Simulation summary

Compound, Symmetry, Case, Functional, Surface formation energy [J m-2]
(010) CdZn2Se3 surface, No. 9, 6.1 Å film, r2SCAN+D4, 0.5